r²SCAN predicts that wurtzite AlN with Hf on 6.25% of the cation sites and compensating vacancies on 2.08% of the cation sites ((0001) film at +2% biaxial strain, one quasi-random Al44Hf3N48 cell) (remark: not checked against measurements) has a static permittivity perpendicular to c (at fixed strain) of 8.59 and a static permittivity along c (at fixed strain) of 10.58. r2SCAN+rVV10 gives w-Al0.75Sc0.25N with Zn at 18.8% of the metal sites and charge-balancing vacancies at 6.25% of the N sites (0 GPa, Al27Sc12Zn9N45 quasirandom supercell, single configuration) a static permittivity perpendicular to c (at fixed strain) of 9.25 and a static permittivity along c (at fixed strain) of 13.30. r2SCAN+rVV10 gives wurtzite Al0.67Sc0.33N with substitutional Zn (8.33% of cations) and substitutional O (8.33% of anions) (0 GPa, Al28Sc16Zn4N44O4 quasirandom supercell, single configuration) a static permittivity perpendicular to c (at fixed strain) of 9.45 and a static permittivity along c (at fixed strain) of 16.09. LDA gives wurtzite AlN co-doped with Ca (8.33% of cation sites) and Zr (8.33% of cation sites) ((0001) film, +3% epitaxial strain, one Al40Ca4Zr4N48 SQS supercell) (remark: not checked against measurements) a static permittivity perpendicular to c (at fixed strain) of 9.91 and a static permittivity along c (at fixed strain) of 13.25. LDA gives wurtzite GaN co-doped with Ca (8.33% of cation sites) and Si (8.33% of cation sites) ((0001) film, -2% epitaxial strain, one Ga40Ca4Si4N48 SQS supercell) (remark: not checked against measurements) a static permittivity perpendicular to c (at fixed strain) of 9.77 and a static permittivity along c (at fixed strain) of 11.10. LDA gives w-AlN:La with La at 16.7% of cation sites ((0001) film, -2% epitaxial strain, one Al40La8N48 SQS supercell) (remark: not checked against measurements) a static permittivity perpendicular to c (at fixed strain) of 11.57 and a static permittivity along c (at fixed strain) of 13.57. LDA gives wurtzite AlN co-doped with Zn (8.33% of cation sites) and Ti (8.33% of cation sites) ((0001) film, -3% epitaxial strain, one Al40Zn4Ti4N48 SQS supercell) (remark: not checked against measurements) a static permittivity perpendicular to c (at fixed strain) of 8.77 and a static permittivity along c (at fixed strain) of 10.87. r²SCAN gives w-AlN:Y with Y at 25% of cation sites (0 GPa, Al36Y12N48 quasirandom supercell, single configuration) a static permittivity perpendicular to c (at fixed strain) of 9.86 and a static permittivity along c (at fixed strain) of 12.56. GGA-PBEsol gives w-Al0.83Sc0.17N:Gd with Gd at 12.5% of cation sites (0 GPa, Al34Sc8Gd6N48 quasirandom supercell, single configuration) a static permittivity perpendicular to c (at fixed strain) of 10.32 and a static permittivity along c (at fixed strain) of 13.76. GGA-PBEsol gives wurtzite AlN co-doped with Ca (16.7% of cation sites) and Si (16.7% of cation sites) ((0001) film, 0% epitaxial strain, one Al32Ca8Si8N48 SQS supercell) (remark: not checked against measurements) a static permittivity perpendicular to c (at fixed strain) of 9.70 and a static permittivity along c (at fixed strain) of 11.50. r²SCAN predicts that w-Al0.75Sc0.25N with 8.33% As on the anion sublattice (0 GPa, Al36Sc12N44As4 quasirandom supercell, single configuration) has a static permittivity perpendicular to c (at fixed strain) of 10.43 and a static permittivity along c (at fixed strain) of 14.66. GGA-PBEsol predicts that wurtzite GaN co-doped with Sr (4.17% of cation sites) and Ti (4.17% of cation sites) (0 GPa, Ga44Sr2Ti2N48 quasirandom supercell, single configuration) (remark: not checked against measurements) has a static permittivity perpendicular to c (at fixed strain) of 10.85 and a static permittivity along c (at fixed strain) of 12.22. HSE06 gives wurtzite GaN co-doped with Mg (6.25% of cation sites) and W (2.08% of cation sites) (0 GPa, Ga44Mg3WN48 quasirandom supercell, single configuration) (remark: not checked against measurements) a static permittivity perpendicular to c (at fixed strain) of 9.67 and a static permittivity along c (at fixed strain) of 11.03. LDA predicts that wurtzite Ga0.75Sc0.25N with In on 12.5% of the cation sites (stress-free, one quasi-random Ga30Sc12In6N48 cell) (remark: not checked against measurements) has a static permittivity perpendicular to c (at fixed strain) of 10.92 and a static permittivity along c (at fixed strain) of 13.11. LDA predicts that w-Al0.67Sc0.33N:La with La at 8.33% of cation sites (0 GPa, Al28Sc16La4N48 quasirandom supercell, single configuration) has a static permittivity perpendicular to c (at fixed strain) of 11.76 and a static permittivity along c (at fixed strain) of 16.01. HSE06 gives w-BeO:Mg with Mg at 4.17% of cation sites (0 GPa, Be46Mg2O48 quasirandom supercell, single configuration) (remark: not checked against measurements) a static permittivity perpendicular to c (at fixed strain) of 6.83, a static permittivity along c (at fixed strain) of 7.66, an optical permittivity perpendicular to c of 2.92 and an optical permittivity along c of 2.98. r²SCAN gives wurtzite-type Al0.75Sc0.25N containing Si at 6.25% of cation sites and charge-balancing cation vacancies at 2.08% of cation sites ((0001) film, +2% epitaxial strain, one Al32Sc12Si3N48 SQS supercell) (remark: not checked against measurements) a static permittivity perpendicular to c (at fixed strain) of 9.64 and a static permittivity along c (at fixed strain) of 13.41. r2SCAN+rVV10 predicts that w-Al0.75Sc0.25N with Mg at 18.8% of the metal sites and charge-balancing vacancies at 6.25% of the N sites (0 GPa, Al27Sc12Mg9N45 quasirandom supercell, single configuration) has a static permittivity perpendicular to c (at fixed strain) of 9.34 and a static permittivity along c (at fixed strain) of 17.47. GGA-PBEsol predicts that w-AlN:Sc with Sc at 41.7% of cation sites ((0001) film, -2% epitaxial strain, one Al28Sc20N48 SQS supercell) (remark: not checked against measurements) has a static permittivity perpendicular to c (at fixed strain) of 10.18 and a static permittivity along c (at fixed strain) of 13.27. HSE06 gives w-AlN:Lu with Lu at 8.33% of cation sites (0 GPa, Al44Lu4N48 quasirandom supercell, single configuration) a static permittivity perpendicular to c (at fixed strain) of 8.14 and a static permittivity along c (at fixed strain) of 9.94. GGA-PBEsol gives wurtzite Al0.75Sc0.25N with As on 4.17% of the anion sites (stress-free, one quasi-random Al36Sc12N46As2 cell) a static permittivity perpendicular to c (at fixed strain) of 10.45 and a static permittivity along c (at fixed strain) of 13.75. LDA gives wurtzite GaN with Ca on 6.25% of the cation sites and compensating vacancies on 2.08% of the N sites (stress-free, one quasi-random Ga45Ca3N47 cell) (remark: not checked against measurements) a static permittivity perpendicular to c (at fixed strain) of 10.41 and a static permittivity along c (at fixed strain) of 11.69. LDA gives wurtzite AlN with Mg on 25% of the cation sites and Hf on 25% of the cation sites (stress-free, one quasi-random Al24Mg12Hf12N48 cell) a static permittivity perpendicular to c (at fixed strain) of 9.78 and a static permittivity along c (at fixed strain) of 16.26. HSE06 predicts that w-GaN:B with B at 4.17% of cation sites (0 GPa, Ga46B2N48 quasirandom supercell, single configuration) (remark: not checked against measurements) has a static permittivity perpendicular to c (at fixed strain) of 9.38 and a static permittivity along c (at fixed strain) of 10.36. LDA gives w-GaN with Be at 18.8% of the metal sites and charge-balancing vacancies at 6.25% of the N sites (0 GPa, Ga39Be9N45 quasirandom supercell, single configuration) (remark: not checked against measurements) a static permittivity perpendicular to c (at fixed strain) of 9.38 and a static permittivity along c (at fixed strain) of 10.57. LDA gives wurtzite AlN with substitutional Ca (4.17% of cations) and substitutional O (4.17% of anions) (0 GPa, Al46Ca2N46O2 quasirandom supercell, single configuration) a static permittivity perpendicular to c (at fixed strain) of 8.18 and a static permittivity along c (at fixed strain) of 9.92. r2SCAN+rVV10 gives wurtzite AlN co-doped with Li (16.7% of cation sites) and P (16.7% of cation sites) (0 GPa, Al32Li8P8N48 quasirandom supercell, single configuration) a static permittivity perpendicular to c (at fixed strain) of 10.76 and a static permittivity along c (at fixed strain) of 11.63. GGA-PBEsol gives wurtzite AlN co-doped with Li (4.17% of cation sites) and V (4.17% of cation sites) (0 GPa, Al44Li2V2N48 quasirandom supercell, single configuration) a static permittivity perpendicular to c (at fixed strain) of 9.20 and a static permittivity along c (at fixed strain) of 11.45. r2SCAN+rVV10 gives w-GaN:Sc with Sc at 33.3% of cation sites (0 GPa, Ga32Sc16N48 quasirandom supercell, single configuration) (remark: not checked against measurements) a static permittivity perpendicular to c (at fixed strain) of 10.64 and a static permittivity along c (at fixed strain) of 13.15. r²SCAN predicts that wurtzite AlN co-doped with Li (4.17% of cation sites) and Ti (8.33% of cation sites) (0 GPa, Al42Ti4Li2N48 quasirandom supercell, single configuration) has a static permittivity perpendicular to c (at fixed strain) of 8.59 and a static permittivity along c (at fixed strain) of 10.53. GGA-PBEsol gives w-Al0.67Sc0.33N:Ga with Ga at 16.7% of cation sites ((0001) film, -3% epitaxial strain, one Al24Sc16Ga8N48 SQS supercell) (remark: not checked against measurements) a static permittivity perpendicular to c (at fixed strain) of 10.04 and a static permittivity along c (at fixed strain) of 11.94. r²SCAN predicts that w-AlN:Lu with Lu at 8.33% of cation sites ((0001) film, 0% epitaxial strain, one Al44Lu4N48 SQS supercell) (remark: not checked against measurements) has a static permittivity perpendicular to c (at fixed strain) of 8.20 and a static permittivity along c (at fixed strain) of 9.95.